Simulation summary

Mg3Sb2 (P-3m1), interstitial H
functional: the study of a defect (r2SCAN, against HSE06's band edges)
ΔEf of the defect at midgap under optimal growth conditions for its formation: 1.78 eV

rhombohedral Ga7Te10 (R32, no. 155), Sr-for-Ga substitution
functional: the study of a defect (r2SCAN+rVV10, against HSE06's band edges)
ΔEf of the defect at midgap under optimal growth conditions for its formation: 0.93 eV

Bi2Mg4O9 (P-3c1), interstitial Na
functional: the study of a defect (r2SCAN, against HSE06's band edges)
ΔEf of the defect at midgap under optimal growth conditions for its formation: 0.81 eV
interstitial formation energy at mid-gap (elemental reference): -2.14 eV

monoclinic GaAl2P3 (Cc, no. 9), Fe-for-Al substitution
functional: the study of a defect (r2SCAN, against HSE06's band edges)
ΔEf of the defect at midgap under optimal growth conditions for its formation: 1.51 eV
mid-gap defect formation energy minimised over sites and allowed chemical potentials: 1.51 eV

Zn2SiO4 phase II, Rh-for-Si substitution
functional: the study of a defect (r2SCAN, against HSE06's band edges)
ΔEf of the defect at midgap under optimal growth conditions for its formation: 3.01 eV

orthorhombic Si2ON2 (Cmc2_1, no. 36), P in an interstitial position
functional: the study of a defect (r2SCAN, against HSE06's band edges)
ΔEf of the defect at midgap under optimal growth conditions for its formation: 4.87 eV
interstitial formation energy at mid-gap (elemental reference): 4.87 eV

alpha-Bi2O3 (P2_1/c, no. 14), Ca-for-Bi substitution
functional: the study of a defect (r2SCAN, against HSE06's band edges)
ΔEf of the defect at midgap under optimal growth conditions for its formation: 0.23 eV

Sr3Ga4O9 (P-1), interstitial Cl
functional: the study of a defect (r2SCAN, against HSE06's band edges, with one trapped carrier's self-interaction removed)
ΔEf of the defect at midgap under optimal growth conditions for its formation: 1.62 eV
interstitial formation energy at mid-gap (elemental reference): -0.22 eV

hexagonal CdTe, Ge-for-Te substitution
functional: the study of a defect (r2SCAN+rVV10, against HSE06's band edges)
ΔEf of the defect at midgap under optimal growth conditions for its formation: 2.08 eV

Cu2CdGeTe2S2 (C2), interstitial Na
functional: the study of a defect (r2SCAN, against HSE06's band edges)
ΔEf of the defect at midgap under optimal growth conditions for its formation: 1.67 eV
interstitial formation energy at mid-gap (elemental reference): -0.31 eV

monoclinic Cu2SiTe3 (Cc, no. 9), C in an interstitial position
functional: the study of a defect (r2SCAN+rVV10, against HSE06's band edges)
ΔEf of the defect at midgap under optimal growth conditions for its formation: 3.82 eV
interstitial formation energy at mid-gap (elemental reference): 3.19 eV

orthorhombic Cd4Se3S (Pmn2_1, no. 31), Ag-for-Cd substitution
functional: the study of a defect (r2SCAN+rVV10, against HSE06's band edges, with one trapped carrier's self-interaction removed)
ΔEf of the defect at midgap under optimal growth conditions for its formation: 0.67 eV

orthorhombic HfTaN3 (Pnma, no. 62), Pb-for-Ta substitution
functional: the study of a defect (r2SCAN, against HSE06's band edges)
ΔEf of the defect at midgap under optimal growth conditions for its formation: 6.26 eV
mid-gap defect formation energy minimised over sites and allowed chemical potentials: 6.26 eV

SnGe7Te8 (R3m), interstitial Fe
functional: the study of a defect (r2SCAN+rVV10, against HSE06's band edges)
ΔEf of the defect at midgap under optimal growth conditions for its formation: 1.98 eV
interstitial formation energy at mid-gap (elemental reference): 1.87 eV

rhombohedral PtSi64 (R-3m, no. 166), Ni in an interstitial position
functional: the study of a defect (r2SCAN, against HSE06's band edges)
ΔEf of the defect at midgap under optimal growth conditions for its formation: 1.29 eV
interstitial formation energy at mid-gap (elemental reference): 0.23 eV

cubic Cd7ZnTe8 (F-43m, no. 216), K-for-Cd substitution
functional: the study of a defect (r2SCAN+rVV10, against HSE06's band edges, with one trapped carrier's self-interaction removed)
ΔEf of the defect at midgap under optimal growth conditions for its formation: 1.50 eV
mid-gap defect formation energy minimised over sites and allowed chemical potentials: 1.50 eV

Bi2MoO6 (Pca21), Sn on Mo's site
functional: the study of a defect (r2SCAN, against HSE06's band edges, with one trapped carrier's self-interaction removed)
ΔEf of the defect at midgap under optimal growth conditions for its formation: 1.60 eV

cubic InAl3P4 (P-43m, no. 215), Si-for-P substitution
functional: the study of a defect (r2SCAN, against HSE06's band edges)
ΔEf of the defect at midgap under optimal growth conditions for its formation: 1.58 eV

zinc-blende InP (F-43m, no. 216), B-for-In substitution
functional: the study of a defect (r2SCAN, against HSE06's band edges)
ΔEf of the defect at midgap under optimal growth conditions for its formation: 2.09 eV

tetragonal CdSb2 (I4_122, no. 98), Cd self-interstitial
functional: the study of a defect (r2SCAN+rVV10, against HSE06's band edges)
ΔEf of the defect at midgap under optimal growth conditions for its formation: -0.18 eV
interstitial formation energy at mid-gap (elemental reference): -0.34 eV

trigonal Ti2SnO6 (P-31m, no. 162), Co-for-Sn substitution
functional: the study of a defect (r2SCAN, against HSE06's band edges)
ΔEf of the defect at midgap under optimal growth conditions for its formation: 1.89 eV

orthorhombic CdZn4Te4Se (Imm2, no. 44), Ga-for-Zn substitution
functional: the study of a defect (r2SCAN+rVV10, against HSE06's band edges)
ΔEf of the defect at midgap under optimal growth conditions for its formation: 0.38 eV
mid-gap defect formation energy minimised over sites and allowed chemical potentials: 0.35 eV

tetragonal PtS (P4_2/m, no. 84), Li in an interstitial position
functional: the study of a defect (r2SCAN, against HSE06's band edges)
ΔEf of the defect at midgap under optimal growth conditions for its formation: 0.80 eV
interstitial formation energy at mid-gap (elemental reference): -0.98 eV

tetragonal Pb2ZrTiO6 (I4mm, no. 107), Tl-for-Pb substitution
functional: the study of a defect (r2SCAN, against HSE06's band edges)
ΔEf of the defect at midgap under optimal growth conditions for its formation: 0.00 eV